First-principles data

When C4H6S4 (P21/c) is calculated with r2SCAN+rVV10, the nearest-neighbour bond length d(C–H) is 1.09 Å, the C–C nearest-neighbor distance is 1.50 Å and the nearest-neighbour bond length d(C–S) is 1.65 Å.

We ran r²SCAN on LiNpO8Sb2 (Cmmm) and found that its nearest-neighbour bond length d(Sb–O) is 1.98 Å, its nearest-neighbour bond length d(Np–O) is 2.06 Å and its nearest-neighbour bond length d(Li–O) is 2.11 Å.

We ran r²SCAN on Ba2Au3In intermetallic (Fmmm) and found that its nearest-neighbour bond length d(Au–In) is 2.77 Å and its nearest-neighbour bond length d(Ba–Au) is 3.49 Å.

We ran r²SCAN on rubidium lutetium zinc oxide (RbLuZnO3) (Cmcm) and found that its nearest-neighbour bond length d(Zn–O) is 1.89 Å, its nearest-neighbour bond length d(Lu–O) is 2.25 Å and its nearest-neighbour bond length d(Rb–O) is 2.96 Å.

We ran r²SCAN on molybdenum boride (Mo3B2) (Immm) and found that its B–B nearest-neighbor distance is 1.75 Å and its nearest-neighbour bond length d(Mo–B) is 2.23 Å.

We ran r2SCAN+rVV10 on Na2SiTe4Zn (I-42m) and found that its nearest-neighbour bond length d(Si–Te) is 2.53 Å, its nearest-neighbour bond length d(Zn–Te) is 2.68 Å and its Na–Na nearest-neighbor distance is 3.38 Å.

When lanthanum tin antimonide (LaSnSb3) (Pbcm) is calculated with r2SCAN+rVV10, the Sb–Sb nearest-neighbor distance is 3.02 Å, the nearest-neighbour bond length d(Sn–Sb) is 3.17 Å and the nearest-neighbour bond length d(La–Sb) is 3.24 Å.

When scandium iron rhodium antimonide (ScFeRh2Sb2) (Pmn2_1) is calculated with r²SCAN, the nearest-neighbour bond length d(Fe–Rh) is 2.52 Å, the nearest-neighbour bond length d(Rh–Sb) is 2.61 Å and the nearest-neighbour bond length d(Sc–Rh) is 2.70 Å.

We ran r2SCAN+rVV10 on mercury zirconium sulfide (HgZrS2) (P2/m) and found that its nearest-neighbour bond length d(Zr–S) is 2.55 Å and its Hg–Hg nearest-neighbor distance is 3.06 Å.

When MgPd2In (P4/mmm) is calculated with r²SCAN, the nearest-neighbour bond length d(Mg–Pd) is 2.78 Å and the nearest-neighbour bond length d(Pd–In) is 2.78 Å.

When NaAlSbH (R-3m) is calculated with r²SCAN, the nearest-neighbour bond length d(Al–H) is 1.65 Å, the nearest-neighbour bond length d(Na–H) is 2.58 Å, the nearest-neighbour bond length d(Al–Sb) is 2.67 Å and the nearest-neighbour bond length d(Na–Sb) is 3.32 Å.

We ran r²SCAN on Ca2Pd5Au12 intermetallic (R-3m) and found that its nearest-neighbour bond length d(Pd–Au) is 2.72 Å, its Pd–Pd nearest-neighbor distance is 2.78 Å and its nearest-neighbour bond length d(Ca–Pd) is 3.09 Å.

When V6NiAu intermetallic (Pm-3) is calculated with r²SCAN, the V–V nearest-neighbor distance is 2.31 Å, the nearest-neighbour bond length d(V–Ni) is 2.65 Å and the nearest-neighbour bond length d(V–Au) is 2.68 Å.

When sodium protactinium sulfide (Na7PaS6) (R3) is calculated with r²SCAN, the nearest-neighbour bond length d(Pa–S) is 2.66 Å and the nearest-neighbour bond length d(Na–S) is 2.70 Å.

When lanthanum plutonium nitride (LaPu2N4) (Cmc2_1) is calculated with r²SCAN, the nearest-neighbour bond length d(Pu–N) is 2.02 Å and the nearest-neighbour bond length d(La–N) is 2.50 Å.

When YFePd6 (P4/mmm) is calculated with r²SCAN, the nearest-neighbour bond length d(Fe–Pd) is 2.71 Å, the Pd–Pd nearest-neighbor distance is 2.71 Å and the nearest-neighbour bond length d(Y–Pd) is 2.83 Å.

When sarabauite (CaO10S6Sb10) is calculated with r²SCAN, the nearest-neighbour bond length d(Sb–O) is 1.97 Å, the nearest-neighbour bond length d(Ca–O) is 2.42 Å and the nearest-neighbour bond length d(Sb–S) is 2.43 Å.

When Ce2Te4O11 (C2/c) is calculated with r2SCAN+U, the nearest-neighbour bond length d(Te–O) is 1.84 Å and the nearest-neighbour bond length d(Ce–O) is 2.38 Å.

When Na2LiTaSe4 (P-42m) is calculated with r2SCAN+rVV10, the nearest-neighbour bond length d(Ta–Se) is 2.40 Å, the nearest-neighbour bond length d(Li–Se) is 2.58 Å and the nearest-neighbour bond length d(Na–Se) is 2.92 Å.

When holmium erbium actinium oxide (HoErAc2O6) (P2_1/c) is calculated with r²SCAN, the nearest-neighbour bond length d(Er–O) is 2.23 Å, the nearest-neighbour bond length d(Ho–O) is 2.24 Å and the nearest-neighbour bond length d(Ac–O) is 2.48 Å.

We ran r2SCAN+rVV10 on Tl3Br2Cl (Immm) and found that its nearest-neighbour bond length d(Tl–Cl) is 3.18 Å and its nearest-neighbour bond length d(Tl–Br) is 3.27 Å.

We ran r2SCAN+rVV10 on gallium tin telluride (Ga2SnTe) (I-42d) and found that its nearest-neighbour bond length d(Ga–Sn) is 2.61 Å and its nearest-neighbour bond length d(Ga–Te) is 2.74 Å.

We ran r²SCAN on yttrium ruthenium rhodium boride (YRuRhB2) (I-4m2) and found that its nearest-neighbour bond length d(Rh–B) is 2.12 Å, its nearest-neighbour bond length d(Ru–B) is 2.12 Å and its nearest-neighbour bond length d(Y–Ru) is 3.05 Å.

When potassium nickel selenide (K2NiSe2) (Immm) is calculated with r2SCAN+rVV10, the nearest-neighbour bond length d(Ni–Se) is 2.36 Å and the nearest-neighbour bond length d(K–Se) is 3.32 Å.

We ran r²SCAN on Pr2Hf2O5S2 (I4/mmm) and found that its nearest-neighbour bond length d(Hf–O) is 1.94 Å, its nearest-neighbour bond length d(Pr–O) is 2.58 Å and its nearest-neighbour bond length d(Pr–S) is 2.95 Å.

We ran r²SCAN on barium magnesium manganese hydride (BaMg2MnH8) (P-3m1) and found that its nearest-neighbour bond length d(Mn–H) is 1.62 Å, its nearest-neighbour bond length d(Mg–H) is 1.91 Å and its nearest-neighbour bond length d(Ba–H) is 2.78 Å.

We ran r2SCAN+rVV10 on sodium tin tribromide (Cmc2_1) and found that its nearest-neighbour bond length d(Sn–Br) is 2.71 Å and its nearest-neighbour bond length d(Na–Br) is 2.90 Å.

When Cu2SSeTeZr (C2/m) is calculated with r²SCAN, the nearest-neighbour bond length d(Cu–S) is 2.35 Å, the nearest-neighbour bond length d(Cu–Se) is 2.43 Å, the nearest-neighbour bond length d(Zr–S) is 2.52 Å and the nearest-neighbour bond length d(Cu–Te) is 2.57 Å.

When Cs4O5Te (I4) is calculated with r²SCAN, the nearest-neighbour bond length d(Te–O) is 1.86 Å and the nearest-neighbour bond length d(Cs–O) is 2.94 Å.

We ran r2SCAN+rVV10 on Cl3ErNY (C2/m) and found that its nearest-neighbour bond length d(Er–N) is 2.20 Å, its nearest-neighbour bond length d(Y–N) is 2.28 Å, its nearest-neighbour bond length d(Er–Cl) is 2.71 Å and its nearest-neighbour bond length d(Y–Cl) is 2.76 Å.

We ran r²SCAN on W13Mn3 intermetallic (Amm2) and found that its nearest-neighbour bond length d(W–Mn) is 2.68 Å.

When scandium hafnium niobium nitride (Sc3Hf2NbN6) (C2/m) is calculated with r²SCAN, the nearest-neighbour bond length d(Hf–N) is 2.22 Å, the nearest-neighbour bond length d(Sc–N) is 2.23 Å and the nearest-neighbour bond length d(Nb–N) is 2.25 Å.